- monoclinic Ta3NbO10 (Pm), -1.2% biaxial strain in the (001) plane: GGA-PBE electron band mass 0.58 mₑ
- MgO (Fm-3m), +3% uniaxial strain along [111], other dimensions held: PBEsol+D3(BJ) electron band mass 0.33 mₑ
- rhombohedral Ca2TiGeO6 (R3): PBEsol+U (remark: doubtful) electron band mass 1.22 mₑ
- trigonal ScAlSb2 (P3m1): GGA-PBE electron band mass 0.86 mₑ
- tetragonal Si2C3 (I-4m2), +2.4% uniaxial strain along [001], other dimensions held: GFN1-xTB (tight binding) electron band mass 0.55 mₑ
- monoclinic GeSi2 (Cm): GFN1-xTB (tight binding) (remark: doubtful: the gap is so narrow that the bands may be inverted) electron band mass 0.31 mₑ
- ScInSiGeO7 (P1), +2.4% biaxial strain in the (001) plane: revPBE electron band mass 0.44 mₑ
- monoclinic Y2AlBN4 (Cm): r²SCAN electron band mass 0.38 mₑ